Simulation summary

- Gd1 O6 Ru1 Sr2 in P21/c, (11-1) face: r2SCAN meta-GGA surface energy σ 1.15 J m-2
- Sc1 Se3 Tl3 in P21/m, (001) face: r2SCAN meta-GGA surface energy σ 0.09 J m-2
- Dy2PdZn16 in R3m, (10-11) surface: r2SCAN meta-GGA surface energy σ 1.28 J m-2
- Bi4 Cs5 in C2/m, (100) face: r²SCAN+rVV10 surface energy σ 0.23 J m-2